{"formula": "clean copper (100) surface", "case": "ordered monolayer of the carboxylic acid C12H24O2 (R-COOH → RCOO* + ½ H2, R = undecyl), 2-molecule cell, 5.26 molecules/nm²", "xc": "r2SCAN+rVV10 on rev-vdW-DF2 geometries", "remark": "this kind of calculation missed its lab check; such changes were mostly too negative", "work function difference (coated minus uncoated) [eV]": -0.94}
{"formula": "(001) face of bare monoclinic HfO₂", "case": "ordered monolayer of the sulfonic acid C18H38O3S (R-SO3H → RSO3* + H*, R = octadecyl, H* on a surface anion), 2-molecule cell, 2.53 molecules/nm²", "xc": "r2SCAN+rVV10 on rev-vdW-DF2 geometries", "remark": "this kind of calculation missed its lab check; such changes were mostly too negative; includes a rearrangement of the surface", "ΔΦ (vacuum level shift, no band bending) [eV]": -1.27}
{"formula": "clean silver (111) surface", "case": "ordered monolayer of the carboxylic acid C19H38O2 (R-COOH → RCOO* + ½ H2, R = octadecyl), 2-molecule cell, 5.56 molecules/nm²", "xc": "rev-vdW-DF2", "remark": "this kind of calculation missed its lab check; such changes were mostly too negative", "work function difference (coated minus uncoated) [eV]": -0.33}
{"formula": "bare Ru(0001)", "case": "ordered monolayer of the thiol C11H25NS (R-SH → RS* + ½ H2, R = 11-aminoundecyl), 4.54 molecules per nm², 2 per cell", "xc": "rev-vdW-DF2", "remark": "this kind of calculation missed its lab check; such changes were mostly too negative", "work function difference (coated minus uncoated) [eV]": -2.12}
{"formula": "adsorbate-free Cu₂O(111)", "case": "ordered monolayer of the carboxylic acid C5H10O2 (R-COOH → RCOO* + H*, R = butyl, H* on a surface anion), 1-molecule cell, 3.23 molecules/nm²", "xc": "BEEF-vdW on rev-vdW-DF2 geometries", "remark": "this kind of calculation missed its lab check; such changes were mostly too negative; a non-stoichiometric surface may be more stable; includes a rearrangement of the surface", "ΔΦ (vacuum level shift, no band bending) [eV]": -0.64}
{"formula": "α-Al₂O₃ (surface orientation (0001), no adsorbates)", "case": "ordered monolayer of the amine C8H19N (R-NH2 → RNH2*, R = octyl), 1-molecule cell, 2.56 molecules/nm²", "xc": "BEEF-vdW on rev-vdW-DF2 geometries", "remark": "this kind of calculation missed its lab check; such changes were mostly too negative", "ΔΦ (vacuum level shift, no band bending) [eV]": -1.83}
{"formula": "adsorbate-free TiN(100)", "case": "ordered monolayer of the carboxylic acid C5H10O2 (R-COOH → RCOO* + ½ H2, R = butyl), 1-molecule cell, 3.74 molecules/nm²", "xc": "BEEF-vdW on rev-vdW-DF2 geometries", "remark": "this kind of calculation missed its lab check; such changes were mostly too negative", "work function difference (coated minus uncoated) [eV]": 0.28}
{"formula": "clean tungsten (110) surface", "case": "ordered monolayer of the phosphonic acid C10H6F17O3P (R-PO(OH)2 → RPO3* + H2, R = 1H,1H,2H,2H-perfluorodecyl), 1-molecule cell, 2.83 molecules/nm²", "xc": "rev-vdW-DF2", "remark": "this kind of calculation missed its lab check; such changes were mostly too negative", "work function difference (coated minus uncoated) [eV]": -0.74}
{"formula": "clean TiO₂ anatase (101)", "case": "ordered monolayer of the thiol C2H6S (R-SH → RS* + H*, R = ethyl, H* on a surface anion), 2-molecule cell, 3.45 molecules/nm²", "xc": "rev-vdW-DF2", "remark": "this kind of calculation missed its lab check; such changes were mostly too negative; protons moved, so the layer isn't quite the equation's product", "ΔΦ (vacuum level shift, no band bending) [eV]": -1.57}
{"formula": "(1̄11) face of bare monoclinic ZrO₂", "case": "ordered monolayer of the sulfonic acid C8H18O3S (R-SO3H → RSO3* + H*, R = octyl, H* on a surface anion), 1-molecule cell, 2.25 molecules/nm²", "xc": "optB88-vdW on rev-vdW-DF2 geometries", "remark": "this kind of calculation missed its lab check; such changes were mostly too negative", "ΔΦ (vacuum level shift, no band bending) [eV]": -1.12}
{"formula": "clean molybdenum (110) surface", "case": "ordered monolayer of the thiol C11H22S (R-SH → RS* + ½ H2, R = undec-10-enyl), 1-molecule cell, 3.58 molecules/nm²", "xc": "optB88-vdW on rev-vdW-DF2 geometries", "remark": "this kind of calculation missed its lab check; such changes were mostly too negative; noisy by about 0.05 eV", "work function difference (coated minus uncoated) [eV]": -1.30}
{"formula": "α-cristobalite SiO2(101) with 4.9 single silanols per nm²", "case": "ordered monolayer of the silanetriol C12H28O3Si (O-H* + R-Si(OH)3 → O-Si(OH)2R* + H2O, R = dodecyl), 4.9 molecules per nm², 2 per cell", "xc": "r2SCAN+rVV10 on rev-vdW-DF2 geometries", "remark": "this kind of calculation missed its lab check; such changes were mostly too negative; the silanes aren't cross-linked", "ΔΦ (vacuum level shift, no band bending) [eV]": -0.06}